formula, system, method, remark, isotropic ⁶⁹Ga hyperfine coupling [MHz], principal ⁶⁹Ga hyperfine value (smallest in size) [MHz], principal ⁶⁹Ga hyperfine value (middle in size) [MHz], principal ⁶⁹Ga hyperfine value (largest in size) [MHz]
a-Ga2O3, "Ga atom (neighbours O at 1.82, 1.85, 1.88 and 1.88 Å; nearest metal Ga at 2.87 Å; 4.81 Å from the defect) at interstitial H (charge 0; as a hydroxyl; nearest metals Ga at 2.1 Å, Ga at 2.4 Å, Ga at 2.6 Å, Ga at 2.9 Å and Ga at 3.4 Å)", LAK on r²SCAN geometries, not checked against measurements; a learned potential made the glass; the isotropic part lacks core polarization; this form is never the stable one in HSE06, 41.9, 38.6, 38.8, 48.4
amorphous In-Ga oxide (In:Ga = 1:5), "Ga atom (neighbours O at 1.82, 1.84 and 1.86 Å; nearest metal Ga at 3.00 Å; 1.66 Å from the defect) with the most spin in its sphere at an O vacancy (charge +1; the missing O was bonded to 1 In and 2 Ga; nearest metals Ga at 1.7 Å, In at 1.9 Å, Ga at 2.3 Å, Ga at 3.2 Å and Ga at 3.4 Å)", LAK on r²SCAN geometries, not checked against measurements; a learned potential made the glass; the isotropic part lacks core polarization; this form is never the stable one in HSE06, 1470, 1400, 1404, 1606
low-density a-InGaZnO4 (ρ = 5.24 g/cm³), "Ga atom (neighbours O at 1.81, 1.82, 1.87 and 1.92 Å; nearest metal Zn at 2.88 Å; 4.72 Å from the defect) at an O vacancy (charge +1; the missing O was bonded to 1 In, 1 Ga and 1 Zn; nearest metals In at 2.3 Å, Zn at 2.6 Å, Zn at 2.8 Å, Ga at 2.9 Å and In at 3.1 Å)", HSE06 on r²SCAN geometries, not checked against measurements; a learned potential made the glass; it may ionize in a larger cell; this method's Ga and In couplings were 30 to 70% too small in two measured radicals; the isotropic part lacks core polarization; this form is never the stable one in HSE06, 84.9, 81.5, 81.8, 91.6
a-Ga-Zn-O (cation ratio Ga:Zn = 5:1), "Ga atom (neighbours O at 1.81, 1.84, 1.86 and 1.94 Å; nearest metal Ga at 3.06 Å; 3.1 Å from the defect) at an O vacancy (charge +1; the missing O was bonded to 2 Ga and 2 Zn; nearest metals Ga at 2.0 Å, Ga at 2.1 Å, Zn at 2.5 Å, Zn at 2.7 Å and Ga at 3.1 Å)", LAK on r²SCAN geometries, not checked against measurements; a learned potential made the glass; the isotropic part lacks core polarization; this form is never the stable one in HSE06, 123, 120, 120, 128
amorphous In-Ga-Zn oxide (In:Ga:Zn = 1:2:1), "Ga atom (neighbours O at 1.85, 1.86 and 1.92 Å; nearest metal Zn at 2.85 Å; 1.82 Å from the defect) with the most spin in its sphere at an O vacancy (charge +1; the missing O was bonded to 2 Ga and 1 Zn; nearest metals Zn at 1.8 Å, Ga at 1.8 Å, Ga at 2.9 Å, Ga at 3.2 Å and Ga at 3.2 Å)", LAK on r²SCAN geometries, not checked against measurements; a learned potential made the glass; the isotropic part lacks core polarization; this form is never the stable one in HSE06, 2254, 2173, 2173, 2415
amorphous Ga-Zn oxide (Ga:Zn = 1:2), "Ga atom (neighbours O at 1.83, 1.91 and 1.93 Å; nearest metal Ga at 3.02 Å; 2.03 Å from the defect) with the most spin in its sphere at an O vacancy holding one H (charge 0; as H on metal; the missing O was bonded to 1 Ga and 3 Zn; nearest metals Ga at 2.0 Å, Zn at 2.0 Å, Zn at 2.3 Å, Zn at 2.6 Å and Ga at 3.5 Å)", DFT-r2SCAN, not checked against measurements; a learned potential made the glass; this method's Ga and In couplings were 30 to 70% too small in two measured radicals; the isotropic part lacks core polarization; this form is never the stable one in HSE06, 3141, 3070, 3071, 3281
a-InGaZnO (In:Ga:Zn = 1:3:2), "Ga atom (neighbours O at 1.87, 1.88 and 1.89 Å; nearest metal Zn at 2.69 Å; 1.77 Å from the defect) with the most spin in its sphere at an O vacancy (charge +1; the missing O was bonded to 2 Ga and 2 Zn; nearest metals Zn at 1.4 Å, Ga at 1.8 Å, Zn at 2.3 Å, Ga at 2.3 Å and Ga at 3.4 Å)", HSE06 on r²SCAN geometries, not checked against measurements; a learned potential made the glass; this method's Ga and In couplings were 30 to 70% too small in two measured radicals; the isotropic part lacks core polarization; this form is never the stable one in HSE06, 2352, 2275, 2280, 2502
a-InGaZnO (In:Ga:Zn = 3:2:1), "Ga atom (neighbours O at 1.85, 1.86 and 1.90 Å; nearest metal Ga at 3.03 Å; 2.02 Å from the defect) with the most spin in its sphere at an O vacancy holding two H (charge +1; as H2; the missing O was bonded to 2 In, 1 Ga and 1 Zn; nearest metals Ga at 2.0 Å, Zn at 2.6 Å, In at 2.8 Å, In at 3.1 Å and In at 3.6 Å)", LAK on r²SCAN geometries, not checked against measurements; a learned potential made the glass; it may ionize in a larger cell; the isotropic part lacks core polarization; this form is never the stable one in HSE06, 2805, 2727, 2728, 2960
a-Ga-Zn-O (cation ratio Ga:Zn = 1:5), "Ga atom (neighbours O at 1.83, 1.84 and 1.90 Å; nearest metal Zn at 2.72 Å; 1.83 Å from the defect) with the most spin in its sphere at an O vacancy (charge +1; the missing O was bonded to 1 Ga and 3 Zn; nearest metals Ga at 1.8 Å, Zn at 2.3 Å, Zn at 2.3 Å, Zn at 2.4 Å and Zn at 3.5 Å)", DFT-r2SCAN, not checked against measurements; a learned potential made the glass; this method's Ga and In couplings were 30 to 70% too small in two measured radicals; the isotropic part lacks core polarization; this form is never the stable one in HSE06, 1680, 1613, 1614, 1812
amorphous Ga-Zn oxide (Ga:Zn = 2:1), "Ga atom (neighbours O at 1.80, 1.81, 1.87 and 1.95 Å; nearest metal Ga at 3.10 Å; 3.39 Å from the defect) at interstitial H (charge 0; as H on metal; nearest metals Zn at 1.7 Å, Zn at 2.8 Å, Ga at 3.2 Å, Ga at 3.3 Å and Ga at 3.4 Å)", HSE06 on r²SCAN geometries, a learned potential made the glass; this method's Ga and In couplings were 30 to 70% too small in two measured radicals; the isotropic part lacks core polarization; this form is never the stable one in HSE06, -8.3, -7.5, -8.6, -8.7
amorphous Ga-Zn oxide (Ga:Zn = 1:1), "Ga atom (neighbours O at 1.79, 1.84 and 1.89 Å; H at 1.70 Å; nearest metal Zn at 2.90 Å; 1.7 Å from the defect) at an O vacancy holding one H (charge 0; as H on metal; the missing O was bonded to 2 Ga and 2 Zn; nearest metals Zn at 1.9 Å, Ga at 2.1 Å, Ga at 2.1 Å, Zn at 2.3 Å and Zn at 3.2 Å)", HSE06 on r²SCAN geometries, not checked against measurements; a learned potential made the glass; this method's Ga and In couplings were 30 to 70% too small in two measured radicals; the isotropic part lacks core polarization; this form is never the stable one in HSE06, 28.0, 25.2, 25.7, 33.2
a-InGaZnO (In:Ga:Zn = 1:4:1), "Ga atom (neighbours O at 1.79, 1.85, 1.87 and 2.00 Å; nearest metal Ga at 2.91 Å; 3.93 Å from the defect) at an O vacancy (charge +1; the missing O was bonded to 3 Ga; nearest metals Ga at 1.7 Å, Ga at 1.9 Å, Ga at 2.6 Å, Zn at 3.4 Å and Ga at 3.4 Å)", HSE06 on r²SCAN geometries, not checked against measurements; a learned potential made the glass; this method's Ga and In couplings were 30 to 70% too small in two measured radicals; the isotropic part lacks core polarization; this form is never the stable one in HSE06, -22.1, -21.6, -21.7, -22.9